DFT results

| Formula | Symmetry | Method | Remark | ΔH_f [eV/atom] |
|---|---|---|---|---|
| Ru2Sb3 | R-3c, No. 167 | LDA | doubtful: it includes the strain energy of another functional's geometry | -0.11 |